Computed values

r²SCAN run on WRb₂O₂F₄ (C2/m) (remark: without LO-TO splitting) finished: top zone-centre optical mode = 873 cm⁻¹
PBEsol run on Sn₄AuNi (P4/mmm) (remark: without LO-TO splitting) finished: top zone-centre optical mode = 161 cm⁻¹
PBEsol run on SrRh2As2 (I4/mmm) (remark: without LO-TO splitting) finished: top zone-centre optical mode = 249 cm⁻¹
HSE06 run on WPd2Ag (P4/mmm), +1.5% biaxial strain in the (001) plane, other dimensions held (remark: without LO-TO splitting) finished: top zone-centre optical mode = 205 cm⁻¹
r²SCAN run on YNi4Sn (Cmmm) (remark: without LO-TO splitting) finished: top zone-centre optical mode = 310 cm⁻¹
HISS+SOC run on SnSrP₂O₈ (P3̄) (remark: without LO-TO splitting) finished: top zone-centre optical mode = 1253 cm⁻¹
PBEsol run on Ca2MgPAs (Cmc21) (remark: without LO-TO splitting) finished: top zone-centre optical mode = 351 cm⁻¹
HSE06 run on PtRu3 (Pm-3m) (remark: without LO-TO splitting) finished: top zone-centre optical mode = 193 cm⁻¹